DFT results

DFT (PBEsol) gives the (010) facet of ScLuY$_2$O$_6$ in P2$_1$/c, monoclinic (8.2 Å thick layer) a surface formation energy of 1.4 J m⁻².
r2SCAN meta-GGA gives V$_{Zn}$ (q = 0) (site 2 of 4) in Zn$_4$Cd$_3$S$_7$ in Cm, monoclinic (28-site supercell) a mean outward NN displacement Δr around the defect of 0.011 angstrom and a maximum displacement of a host atom from its unrelaxed position of 0.083 angstrom.